hexagonal MoTa2N3 (P-6m2, no. 187), neutral molybdenum-on-tantalum antisite defect, relative to the pure elements, supercell of 24 atoms; BEEF-vdW; defect formation enthalpy ΔHf 1.40 eV
rocksalt gallium monotelluride(110) surface (Fm-3m, no. 225), 4.1 Å thick; TASK; E_vac − EF 4.77 eV
CuWO4 (P21/c), (001) surface, 5.3 Å film; PBEsol+DMFT (remark: not the ground state); maximum long-time d-shell magnetic moment in the paramagnetic phase 0.852 μ_B; largest instantaneous d-shell magnetic moment 0.944 μ_B
Hf4SnS7Se3 (P3m1), neutral Se vacancy (site 2 of 3), 45-atom cell, from the pure elements; rVV10; defect formation enthalpy ΔHf 3.32 eV
Ti4VGe3 (I4/mcm), (101) surface, 4.4 Å film; PET-OMAD-S (machine-learned potential); E_surf 1.94 J m-2
SrCu2SnSb2 (P-3m1), Te substituting for Sb, 1 in 8; HISS; density of states N(E) averaged over approximately EF ± 0.4 eV 0.156 states/eV per atom
Zn6AgAu8, (0001)-oriented slab, around 11 Å in thickness, indices relative to the ordered structure's axes; WC; density of states N(E) averaged over approximately EF ± 0.2 eV 0.287 states/eV per atom
cubic mercury difluoride(110) surface, 21.5 Å thick; r²SCAN+SOC; EA 6.15 eV
monoclinic Ga6N5Sb (Pm, no. 6), neutral oxygen interstitial, 24 atoms per supercell; rMS-RPBEl; density of states N(E) averaged over approximately EF ± 0.4 eV 0.094 states/eV per atom
monoclinic Ga2In2BAs5 (Cm, no. 8), substitutional germanium on the arsenic site (site 2 of 5), 1/15 substitution; r²SCAN; unit cell dimension a 13.31 Å; cell parameter along the b axis 3.944 Å; c-axis length 9.879 Å; mean shortest interatomic distance from the doping site 2.082 Å; volume change per atom -0.068 %
SrHfO3 (R-3c), neutral Sr vacancy, 30-atom cell; r²SCAN (remark: doubtful: the cell's symmetry or starting geometry may have kept it from a lower structure); average displacement of first-nearest-neighbor atoms away from the defect site 0.202 Å; max. displacement of host atoms 0.202 Å
trigonal Ir2YO6 (P-31m, no. 162); PBEsol (remark: not the ground state); formation enthalpy -1.54 eV atom⁻¹